Computed values

Q: What does PBE give for orthorhombic hafnium cobalt palladium germanide (Hf3CoPd2Ge3) (space group Amm2)?
A: The lattice parameter a is 3.863 Å, the b-axis length is 11.78 Å, the c is 6.539 Å, the crystal density is 11.44 g/cm³, the mean NN distance is 2.565 Å and the minimum first-shell distance around Co is 2.434 Å.

Task: estimate the PBE result for hexagonal WVP2Br2 (space group P-6m2) (remark: doubtful: it includes the strain energy of another functional's geometry).
Answer: E_f -0.2 eV per atom

Q: What does PBEsol give for hexagonal niobium aluminum carbide (Nb4AlC3) (space group P6_3/mmc) (+0.75% [1-100] uniaxial strain)?
A: The DOS within ~0.4 eV of E_F is 0.289 states/eV per atom, the total energy per atom referenced to zero strain is 0.795 meV per atom and the σ (uniaxial, tension positive) is 2.791 GPa.

Q: What does PBEsol give for CsAlO2 (space group Fd-3m)?
A: The theoretical lowest direct bandgap is 4.379 eV.

Q: What does MACE-MPA-0 (machine-learned potential) give for SC16 AlAs?
A: The VRH shear modulus G is 34.56 GPa, the Hill-averaged Young's modulus is 87.52 GPa, the elastic modulus C11 is 103.9 GPa, the elastic modulus C12 is 41.65 GPa, the elastic modulus C44 is 37.04 GPa and the Hill-averaged Poisson ratio is 0.266.
When AlAs (F-43m) is measured, the shear modulus is 42.4 GPa and the Young's modulus is 116 GPa. When AlAs (zincblende, F-43m) is measured, the Poisson's ratio is 0.3.

Q: What does PBE+D3(BJ) give for monoclinic InGa5Se4S2 (space group Cm) ((100) in-plane biaxial strain of +1.2%)?
A: The theoretical lowest direct bandgap is 0.812 eV.

Q: What does HSE06@PBE give for zinc-blende GaN (space group F-43m) (under 4 GPa pressure)?
A: The theoretical band gap E_g is 2.9 eV.
When GaN (cubic, F-43m) at ambient pressure is measured, the band gap is 3.3 eV.

Q: What does MACE-MPA-0 (machine-learned potential) give for hexagonal Mn4HgPb intermetallic (space group P-6m2) (remark: not the ground state)?
A: The elastic modulus C44 is 23.04 GPa.